First-principles data

## amorphous In-Ga-Zn oxide (In:Ga:Zn = 5:1:6), O atom (bonded to 4 Zn; 2.76 Å from the defect) at an O vacancy holding two H (charge +2; as one H on metal and a hydroxyl; the missing O was bonded to 1 In and 3 Zn; nearest metals Zn at 1.8 Å, In at 2.0 Å, Zn at 2.4 Å, Zn at 2.4 Å and In at 3.6 Å)
HSE06 on r²SCAN geometries results
remark: such values missed their lab check; a learned potential made the glass; includes a lasting rearrangement of the glass
electric quadrupole coupling constant C_Q of the O-17 nucleus: 2.41 MHz